dimerized Si(100) (2×1) carrying 1.7 Cl atoms/nm² on former OH sites of an adlayer of one OH and one H per dimer, with all OH lined up on one side of the row, recoil ejection of Cl from the surface, Cl recoil perpendicular to and away from the surface, site 0.10 Å below the outermost atom, 1 Cl–Si surface bond, cell area 1.18 nm², 0 K
functional: DFT (r2SCAN)
remark: on a coarse k-mesh that may miss the band edges
calculated energy gap of the slab prior to the recoil event: 1.61 eV